First-principles data

Within r2SCAN meta-GGA, platinum substituting for rhodium in Ti3IrRhIn3 (P3, No. 143) (site fraction 1/6) is found to have a ΔE_sub of -0.31 eV. Mg4VO5 (I4/m) was studied in HSE06 hybrid DFT (remark: not the ground state), where its theoretical band-gap energy equals 2.72 eV. TiNb3Al8 (Cm, No. 8) was studied in r2SCAN meta-GGA, where its formation energy from the elements equals -0.43 eV per atom. Li2ZrO3(0 1 0) (Cmmm, No. 65) (thickness t = 14.2 Å) was studied in HSE12s, where its ionisation energy equals 7.23 eV. Within r²SCAN+rVV10, RbCoBiCl6 (P312, No. 149) (remark: doubtful: it includes the strain energy of another functional's geometry) is found to have a formation energy from the elements of -1.41 eV per atom. ilmenite-type CaSnO3(10-11) (thickness t = 18.2 Å) was studied in rigid-ion Morse (force field) (remark: doubtful: the cell isn't fully relaxed), where its surface energy equals 1.65 J/m^2. Within DFT (PBEsol), Fe8GaSn5Ge2 (I4/mmm, No. 139) is found to have a DOS near E_F (about ±0.4 eV) of 0.772 states/eV per atom and a formation energy referenced to the P4/mmm phases of Fe4Ga3Ge and Fe4Sn3Ge of 1.724 meV per atom. Within r2SCAN meta-GGA, RuCo4Ni(1 1 0) (Amm2, No. 38) (thickness t = 4.3 Å) is found to have an average nearest-neighbor distance ⟨d_NN⟩ of 2.346 angstrom, a slab thickness between the outermost nuclei of 3.204 angstrom and a shortest nearest-neighbor distance of 2.291 angstrom. Within HSE06 hybrid DFT, Pb substituting for Sb in Hf5GaSb3 (P63/mcm) (1 in 12) is found to have a ΔE_sub of 0.91 eV. Within r²SCAN+SOC, LaRuGe3(1 0 0) (I4mm, No. 107) (thickness t = 4.4 Å) (remark: doubtful: it includes the strain energy of another functional's geometry) is found to have a surface energy of 1.18 J/m^2. Within optB88-vdW, La2RhSn4 (Amm2) (remark: doubtful: it includes the strain energy of another functional's geometry) is found to have a formation energy from the elements of -0.58 eV per atom. Within HSE06 hybrid DFT, SrCo2GeP (I4mm) is found to have a DOS near E_F (about ±0.2 eV) of 0.279 states/eV per atom.